Computed values

Compound & Case & Theory & Remark & ΔE$_{B}$(O 1s, initial state) with respect to the pristine-film O average [eV] & O 1s binding energy shift in the initial-state approximation, relative to the same atom without the defect [eV] \\
\hline
amorphous InGaZnO4 (cooled at 270 K/ps) & O atom (bonded to 3 In and 1 Ga; 2.97 Å from the defect) at an O vacancy (charge 0; the missing O was bonded to 2 In, 1 Ga and 1 Zn; nearest metals Ga at 1.6 Å, In at 1.9 Å, Zn at 2.0 Å, In at 2.3 Å and In at 3.6 Å) & r2SCAN & not checked against measurements; a learned potential made the glass; with the core hole its sign may differ & -0.06 & -0.02 \\